Computed values

PBEsol predicts that a Zn substitutional on Al (11-fold site) in Al5PtMg (space group P4/mmm) (1 in 20) (remark: doubtful) has a ΔE_sub of 0.20 eV.

PBEsol predicts that a W substitutional on Zr in InAuZr (space group P6_3mc) (1 in 12) has a ΔE_sub of 3.37 eV.

PBEsol gives a Cd substitutional on Al in V-phase AlSc2Si2 (1 in 6) a ΔE_sub of 0.41 eV.

r2SCAN gives a Hf substitutional on Sr in RhRuSrP2 (space group I-4m2) (1 in 5) (remark: doubtful: the cell's symmetry or starting geometry may have kept it from a lower structure) a ΔE_sub of 3.73 eV.

LDA predicts that a Ca substitutional on Mg (site 3 of 3) in Mg5P8 (space group C2/m) (1 in 10) (remark: doubtful: it includes the strain energy of another functional's geometry) has a ΔE_sub of -1.28 eV.

r²SCAN+SOC predicts that a Ti substitutional on Nb in Mo3Nb (space group P4/mmm) (1 in 8) (remark: doubtful: it includes the strain energy of another functional's geometry) has a ΔE_sub of -0.15 eV.

r²SCAN+SOC predicts that N substituting for C (next to 2 Nb and 2 Si) in NbSi2C3 (space group Cm) (1 in 15) has a ΔE_sub of -1.87 eV.

MACE-MPA-0 (machine-learned potential) gives I substituting for Se (site 5 of 5) in ZrPt3Se5Te3 (space group P3m1) (1 in 15) (remark: doubtful: it includes the strain energy of another functional's geometry) a ΔE_sub of 0.25 eV.

PET-MAD-S 1.6 (machine-learned potential) predicts that a W substitutional on Bi in trirutile Bi2MgO6 (1 in 8) has a ΔE_sub of -6.11 eV.

HSE06 predicts that a Ge substitutional on Al in AlGa3Ca (space group I4mm) (1 in 9) has a ΔE_sub of 0.17 eV.

PET-OMat-S (machine-learned potential) predicts that a Ni substitutional on Fe (next to 8 Fe) in D03 GaFe3 (1 in 24) has a ΔE_sub of 0.20 eV.

r2SCAN gives an Ir substitutional on Zr in Ruddlesden-Popper ZrBa2O4 (1 in 5) a ΔE_sub of 8.49 eV.

r2SCAN gives an Al substitutional on Ga in GaCuPd2Sc4 (space group R-3m) (1 in 4) a ΔE_sub of 0.41 eV.

HSE06 predicts that a Br substitutional on S (site 1 of 2) in Zr6B2CS3 (space group P-1) (1 in 9) has a ΔE_sub of 1.96 eV.

r2SCAN gives a Zr substitutional on Sc in Sn3CoIr2Sc3 (space group P-62m) (1 in 9) a ΔE_sub of 0.06 eV.

LDA gives a Ga substitutional on Hg in HgLiCsSe2 (space group Cmme) (1 in 6) (remark: doubtful: it includes the strain energy of another functional's geometry) a ΔE_sub of 0.57 eV.

PBEsol predicts that an In substitutional on Zn (site 2 of 2) in ordered Mg0.5Zn0.5O (space group C222) (1 in 12) has a ΔE_sub of 1.02 eV.

HSE06 predicts that an In substitutional on Mg in Zn2CdMgSe4 (space group Pmm2) (1 in 4) has a ΔE_sub of 2.67 eV.

MACE-MPA-0 (machine-learned potential) predicts that a Cl substitutional on O (4-fold site) in T′-CuLa2O4 (space group I4/mmm) (1 in 20) has a ΔE_sub of 1.84 eV.

r²SCAN+D3(BJ) predicts that a Se substitutional on Br in Tl2O2ClBr (space group Pmm2) (1 in 4) has a ΔE_sub of 1.99 eV.

LDA gives P substituting for Bi (3-fold site) in Bi2TeO5 (space group Aem2) (1 in 8) (remark: doubtful: it includes the strain energy of another functional's geometry) a ΔE_sub of -0.94 eV.

r²SCAN+rVV10 predicts that a Cr substitutional on Co in double perovskite CoSr2TeO6 (1 in 4) has a ΔE_sub of -1.44 eV.

PBEsol predicts that a Zn substitutional on Cu in CuLaBaS3 (space group Pnma) (1 in 8) has a ΔE_sub of 0.28 eV.

PBEsol predicts that an In substitutional on Ti in epsilon-Ti2N (space group P4_2/mnm) (1 in 16) has a ΔE_sub of 3.80 eV.